Computed values

Within PBEsol, the band of the antisymmetric Si-C stretch of CH3 bonded to Mo and Si (one mode per cell) at the reacting site after the step SiMe3(NMe2) → SiMe3* + NMe2* on adsorbate-free Mo(110) (1.1 nm² surface cell) (remark: not checked against measurements; the product may have lower forms) is found to have an infrared band strength per cell for out-of-plane polarisation of 0.0 km/mol.